According to transition-state theory on r2SCAN+rVV10, the reaction O-SiCl3* + H → O-SiCl2* + HCl (ligand's removal by a hydrogen atom; following O-H* + SiCl4 → O-SiCl3* + HCl; the grafted Si is bonded to one O of the surface) on SiO$_2$(101) surface (α-cristobalite) bearing 4.9 OH/nm² as single silanols (surface supercell of 1.63 nm²) (remark: not checked against measurements) has a log10 of the reaction rate per free site in s⁻¹ from the gas at 1 Torr and 100 °C of -1.5, a log10 of the reaction rate per free site in s⁻¹ from the gas at 1 Torr and 200 °C of 0.0, a log10 of the reaction rate per free site in s⁻¹ from the gas at 1 Torr and 300 °C of 1.0 and a log10 of the reaction rate per free site in s⁻¹ from the gas at 1 Torr and 400 °C of 1.6.

According to transition-state theory on rev-vdW-DF2//r2SCAN+rVV10, the reaction N-Hf(NH2)(NMe2)2* + NH3 → N-Hf(NH2)2(NMe2)* + HNMe2 (co-reactant's ligand exchange; following N-H* + Hf(NMe2)4 → N-Hf(NMe2)3* + HNMe2 and then N-Hf(NMe2)3* + NH3 → N-Hf(NH2)(NMe2)2* + HNMe2; the grafted Hf is bonded to one NH and one NH2 of the surface) on β-Si3N4(0001) with 6.0 NH2 and 6.0 NH per nm² (1.50 nm² cell) (remark: r2SCAN+rVV10 missed its lab check on barriers; the products lie above the transition state) has a log10 of the reaction rate per free site in s⁻¹ from the gas at 1 Torr and 100 °C of -0.2, a log10 of the reaction rate per free site in s⁻¹ from the gas at 1 Torr and 200 °C of 0.3, a log10 of the reaction rate per free site in s⁻¹ from the gas at 1 Torr and 300 °C of 0.7, a log10 of the reaction rate per free site in s⁻¹ from the gas at 1 Torr and 400 °C of 0.9, a common logarithm of the rate constant in s⁻¹ for the adsorbed reactant to cross the barrier at 100 °C of 4.8 and a common logarithm of the rate constant in s⁻¹ for the adsorbed reactant to cross the barrier at 200 °C of 6.6.

According to transition-state theory on RPBE//r2SCAN+rVV10, the reaction In(CH3)3(g) + H* → In(CH3)2* + CH4(g) (exchange with a surface group; the molecule's C atom bonds to the surface group's H atom, and the rest of the molecule stays on the surface) at a surface N atom on H/AlN(000-1) (θ_H = 0.75 ML, cell area 1.00 nm²) (remark: not checked against measurements) has a log10 of the reaction rate per free site in s⁻¹ from the gas at 1 Torr and 1100 °C of -2.7, a log10 of the reaction rate per free site in s⁻¹ from the gas at 1 Torr and 1350 °C of -2.1, a log10 of the reaction rate per free site in s⁻¹ from the gas at 1 Torr and 1600 °C of -1.7 and a common logarithm of the rate constant in s⁻¹ for the adsorbed reactant to cross the barrier at 1100 °C of 9.6.

According to transition-state theory on r2SCAN+rVV10, the reaction SiH2Cl2(g) → SiHCl2* + H* (dissociative adsorption; SiHCl2 goes to the Si adatom and H to the Si rest atom) at an adatom and the nearest rest atom (bare Si and bare Si) on clean Si(111)-2×2 with adatoms (1.54 nm² cell) (remark: this method missed its lab check on barriers) has a log10 of the reaction rate per free site in s⁻¹ from the gas at 1 Torr and 400 °C of -0.2, a log10 of the reaction rate per free site in s⁻¹ from the gas at 1 Torr and 600 °C of 0.3, a log10 of the reaction rate per free site in s⁻¹ from the gas at 1 Torr and 800 °C of 0.7, a log10 of the reaction rate per free site in s⁻¹ from the gas at 1 Torr and 1000 °C of 1.0, a common logarithm of the rate constant in s⁻¹ for the adsorbed reactant to cross the barrier at 400 °C of 7.9 and a common logarithm of the rate constant in s⁻¹ for the adsorbed reactant to cross the barrier at 600 °C of 8.9.

According to transition-state theory on r2SCAN+rVV10, the reaction Si2H6(g) → SiH3* + SiH3* (dissociative adsorption; the two halves go to the two atoms of one dimer) at whichever two nearby dimer atoms give the lowest path (bare Ge and bare Ge) on clean Ge(001)-2×1, strained by −1.5% in its plane (2.48 nm² cell) (remark: this method missed its lab check on barriers) has a log10 of the reaction rate per free site in s⁻¹ from the gas at 1 Torr and 300 °C of -1.8, a log10 of the reaction rate per free site in s⁻¹ from the gas at 1 Torr and 400 °C of -1.3, a log10 of the reaction rate per free site in s⁻¹ from the gas at 1 Torr and 500 °C of -0.8, a common logarithm of the rate constant in s⁻¹ for the adsorbed reactant to cross the barrier at 300 °C of 4.8, a common logarithm of the rate constant in s⁻¹ for the adsorbed reactant to cross the barrier at 400 °C of 5.9 and a common logarithm of the rate constant in s⁻¹ for the adsorbed reactant to cross the barrier at 500 °C of 6.8.

According to transition-state theory on HSE06-D3(BJ)//r2SCAN+rVV10, the ligand transfer F* + SiCl2(CH3)2 → Cl* + SiFCl(CH3)2, which hands Cl to a top Sc atom (originally bonded to 5 F) on ScF$_3$(100) (5-fold-coordinated site) (cell area 1.62 nm²) (remark: r2SCAN+rVV10 missed its lab check on barriers) has a log10 of the reaction rate per free site (s⁻¹) from the gas at 1 Torr and 150 °C of 1.0, a log10 of the reaction rate per free site (s⁻¹) from the gas at 1 Torr and 250 °C of 0.6, a log10 of the reaction rate per free site (s⁻¹) from the gas at 1 Torr and 350 °C of 0.3, a lg(k/s⁻¹) at 150 °C, reactant already adsorbed of 2.6, a lg(k/s⁻¹) at 250 °C, reactant already adsorbed of 4.2 and a lg(k/s⁻¹) at 350 °C, reactant already adsorbed of 5.3.

At the transition-state theory on r2SCAN+rVV10 level, the etch step CF3I(g) → CF3 (on 1 Hf and 1 O) + I (on 2 Hf) (CF3I breaking its C-I bond) on bare monoclinic HfO2(-111) (1.31 nm² cell) (remark: not checked against measurements) shows a log10 of the reaction rate per free site (s⁻¹) from the gas at 1 Torr and 25 °C of -18.8, a log10 of the reaction rate per free site (s⁻¹) from the gas at 1 Torr and 250 °C of -10.2, a log10 of the reaction rate per free site (s⁻¹) from the gas at 1 Torr and 600 °C of -5.4, a lg(k/s⁻¹) at 25 °C, reactant already adsorbed of -18.8, a lg(k/s⁻¹) at 250 °C, reactant already adsorbed of -5.2 and a lg(k/s⁻¹) at 600 °C, reactant already adsorbed of 2.0.

According to transition-state theory on rev-vdW-DF2//r2SCAN+rVV10, the reaction SiHCl3(g) → SiHCl2* + Cl* (dissociative adsorption) at two neighbouring atoms of a step's edge (bare Si and bare Si) on otherwise H-passivated 4H-SiC(000-1) surface with bilayer-high steps (surface supercell of 2.62 nm²) (remark: r2SCAN+rVV10 missed its lab check on barriers; a lower path may exist; a spin crossing wasn't calculated; a structure isn't fully relaxed; its electronic state is in doubt) has a log10 of the reaction rate per free site in s⁻¹ from the gas at 1 Torr and 1100 °C of 3.0, a log10 of the reaction rate per free site in s⁻¹ from the gas at 1 Torr and 1350 °C of 3.0 and a log10 of the reaction rate per free site in s⁻¹ from the gas at 1 Torr and 1600 °C of 3.0.

At the transition-state theory on rev-vdW-DF2//r2SCAN+rVV10 level, the reaction In(CH3)3(g) → In(CH3)2* + CH3* (dissociative adsorption; In(CH3)2 goes to the P atom and CH3 to the In atom) at the two atoms of one dimer (bare In and bare P) on adsorbate-free InP(001) in the 2×4 mixed-dimer structure (surface supercell of 2.77 nm²) (remark: r2SCAN+rVV10 missed its lab check on barriers) shows a log10 of the reaction rate per free site in s⁻¹ from the gas at 1 Torr and 400 °C of 3.3, a log10 of the reaction rate per free site in s⁻¹ from the gas at 1 Torr and 550 °C of 2.8, a log10 of the reaction rate per free site in s⁻¹ from the gas at 1 Torr and 700 °C of 2.5, a common logarithm of the rate constant in s⁻¹ for the adsorbed reactant to cross the barrier at 400 °C of 10.2, a common logarithm of the rate constant in s⁻¹ for the adsorbed reactant to cross the barrier at 550 °C of 10.6 and a common logarithm of the rate constant in s⁻¹ for the adsorbed reactant to cross the barrier at 700 °C of 10.9.

According to transition-state theory on r2SCAN+rVV10, the etch step CH3F(g) → CH3 (on 3 Mo) + F (on 3 Mo) (CH3F breaking its C-F bond) on bare Mo(110) (1.12 nm² cell) (remark: not checked against measurements) has a log10 of the reaction rate per free site (s⁻¹) from the gas at 1 Torr and 25 °C of -3.0, a log10 of the reaction rate per free site (s⁻¹) from the gas at 1 Torr and 250 °C of -0.6 and a log10 of the reaction rate per free site (s⁻¹) from the gas at 1 Torr and 600 °C of 0.9.

According to transition-state theory on ωB97M-V//r2SCAN+rVV10, the reaction Si2H6(g) → SiH3* + SiH3* (dissociative adsorption) at the two atoms of one dimer (bare Si and bare Si) on otherwise H-covered Si0.5Ge0.5(001)-2×1, strained to the lattice of Si (−2.0%) (2.36 nm² cell) (remark: r2SCAN+rVV10 missed its lab check on barriers; a lower path may exist; one random arrangement of the alloy) has a log10 of the reaction rate per free site in s⁻¹ from the gas at 1 Torr and 400 °C of -0.3, a log10 of the reaction rate per free site in s⁻¹ from the gas at 1 Torr and 600 °C of 0.2, a log10 of the reaction rate per free site in s⁻¹ from the gas at 1 Torr and 800 °C of 0.5, a log10 of the reaction rate per free site in s⁻¹ from the gas at 1 Torr and 1000 °C of 0.8, a common logarithm of the rate constant in s⁻¹ for the adsorbed reactant to cross the barrier at 400 °C of 6.7 and a common logarithm of the rate constant in s⁻¹ for the adsorbed reactant to cross the barrier at 600 °C of 7.9.

At the transition-state theory on r2SCAN+rVV10 level, the reaction InCH3(g) + H* → InH(CH3)* (insertion in a surface bond) at a surface Ga atom on H/GaN(0001) (θ_H = 0.75 ML, cell area 1.05 nm²) (remark: not checked against measurements) shows a log10 of the reaction rate per free site in s⁻¹ from the gas at 1 Torr and 1100 °C of 4.3, a common logarithm of the rate constant in s⁻¹ for the adsorbed reactant to cross the barrier at 700 °C of 4.2, a common logarithm of the rate constant in s⁻¹ for the adsorbed reactant to cross the barrier at 900 °C of 5.7 and a common logarithm of the rate constant in s⁻¹ for the adsorbed reactant to cross the barrier at 1100 °C of 6.8.

At the transition-state theory on rev-vdW-DF2//r2SCAN+rVV10 level, the ligand transfer F* + BCl3 → Cl* + BFCl2, which hands Cl to a top Sn atom (originally bonded to 5 O and 1 F) on fluorinated rutile SnO2(110), with 9.3 F per nm² (1.29 nm² cell) (remark: r2SCAN+rVV10 missed its lab check on barriers; its electronic state is in doubt; sensitive to the slab's thickness) shows a log10 of the reaction rate per free site (s⁻¹) from the gas at 1 Torr and 150 °C of -2.6, a log10 of the reaction rate per free site (s⁻¹) from the gas at 1 Torr and 250 °C of -1.9, a log10 of the reaction rate per free site (s⁻¹) from the gas at 1 Torr and 350 °C of -1.4, a lg(k/s⁻¹) at 150 °C, reactant already adsorbed of 5.1, a lg(k/s⁻¹) at 250 °C, reactant already adsorbed of 6.3 and a lg(k/s⁻¹) at 350 °C, reactant already adsorbed of 7.1.

At the transition-state theory on HSE06-D3(BJ)//r2SCAN+rVV10 level, the etch step ClF3(g) → ClF2 (near the surface, with no covalent bond to it) + F (on 1 S), where the ClF2 is held as an anion (ClF3 breaking its Cl-F bond) on monolayer MoS2 (cell area 1.40 nm²) (remark: not checked against measurements) shows a log10 of the reaction rate per free site (s⁻¹) from the gas at 1 Torr and 25 °C of -5.8, a log10 of the reaction rate per free site (s⁻¹) from the gas at 1 Torr and 250 °C of -2.4, a log10 of the reaction rate per free site (s⁻¹) from the gas at 1 Torr and 600 °C of -0.3, a lg(k/s⁻¹) at 25 °C, reactant already adsorbed of 0.3, a lg(k/s⁻¹) at 250 °C, reactant already adsorbed of 5.6 and a lg(k/s⁻¹) at 600 °C, reactant already adsorbed of 8.4.

According to transition-state theory on r2SCAN+rVV10, the etch step *ZnF + HF(g) → *ZnF-F + H (on 1 O) (HF splitting its H-F bond) on fluorinated wurtzite ZnO(0001), with 5.6 bridging F per nm² (initial O–Zn bond lengths of 1.93, 1.93, 1.93 and 1.98 Å for one O at the site, 1.08 nm² cell) (remark: not checked against measurements; a barrierless path may exist; the polar slab has an unscreened field) has a log10 of the reaction rate per free site in s⁻¹ from the gas phase at 1 Torr and 250 °C of 1.7, a log10 of the reaction rate per free site in s⁻¹ from the gas phase at 1 Torr and 600 °C of 2.1, a log10 of the rate constant in s⁻¹ for passage from the adsorbed state through the TS at 25 °C of -6.0, a log10 of the rate constant in s⁻¹ for passage from the adsorbed state through the TS at 250 °C of 2.2 and a log10 of the rate constant in s⁻¹ for passage from the adsorbed state through the TS at 600 °C of 6.6.

According to transition-state theory on rev-vdW-DF2//r2SCAN+rVV10, the reaction Si2H6(g) → SiH3* + SiH3* (dissociative adsorption; SiH3 goes to the As atom and SiH3 to the Si atom) at the two atoms of one dimer (bare Si and bare As) on otherwise H-covered Si(001) with a (2×1) reconstruction (surface supercell of 2.36 nm²) (remark: r2SCAN+rVV10 missed its lab check on barriers) has a log10 of the reaction rate per free site in s⁻¹ from the gas at 1 Torr and 400 °C of 1.3, a log10 of the reaction rate per free site in s⁻¹ from the gas at 1 Torr and 600 °C of 1.7, a log10 of the reaction rate per free site in s⁻¹ from the gas at 1 Torr and 800 °C of 1.9, a log10 of the reaction rate per free site in s⁻¹ from the gas at 1 Torr and 1000 °C of 2.1, a common logarithm of the rate constant in s⁻¹ for the adsorbed reactant to cross the barrier at 400 °C of 9.3 and a common logarithm of the rate constant in s⁻¹ for the adsorbed reactant to cross the barrier at 600 °C of 10.0.

At the transition-state theory on RPBE//r2SCAN+rVV10 level, the reaction SiH3CH3(g) → SiH2CH3* + H* (dissociative adsorption) at the two atoms of one dimer (bare Si and bare Si) on clean Si(001)-(2×1) with one Sb atom in the nearest equivalent top-layer site not bonded to the reaction site (surface supercell of 2.36 nm²) (remark: r2SCAN+rVV10 missed its lab check on barriers) shows a log10 of the reaction rate per free site in s⁻¹ from the gas at 1 Torr and 400 °C of -1.2, a log10 of the reaction rate per free site in s⁻¹ from the gas at 1 Torr and 600 °C of -0.5, a log10 of the reaction rate per free site in s⁻¹ from the gas at 1 Torr and 800 °C of 0.0 and a log10 of the reaction rate per free site in s⁻¹ from the gas at 1 Torr and 1000 °C of 0.3.